Computed values

a-SiO$_{2}$ with an OH site density of 4.1 sites/nm², reaction [C2H3O2]* + MoOCl4 → Cl* + [C2H3O2]MoOCl3 at a full inhibitor layer of acetic acid (bound by AcOH + OH* → C2H3O2* + H2O; 3.4 per nm²), 1.45 nm² cell by r2SCAN+rVV10 (remark: not checked against measurements; one patch of a glass that a learned potential made; the slab has a lower form) => reaction energy (from the separated reactants to the adsorbed products) -0.40 eV, reaction energy (from the separated reactants to the separated products) 0.11 eV
c-[CCHCHCHCHCH]* → CHCHCHCHCCH* on Mo(111) by rev-vdW-DF2 (remark: not checked against measurements) => reaction energy (each species adsorbed separately) -0.45 eV
the reaction CHCHO* + O* → CHCO* + OH* on W(110) by optB88-vdW//rev-vdW-DF2 (remark: not checked against measurements) => reaction energy (each species adsorbed separately) 0.73 eV
elementary step RuO(CHD)* → RuO* + CHD* over Ru(10$\bar{1}$5), chd: 1,3-cyclohexadiene by optB88-vdW//rev-vdW-DF2 (remark: this method puts whole depositions too far uphill) => reaction energy (each species adsorbed separately) -0.53 eV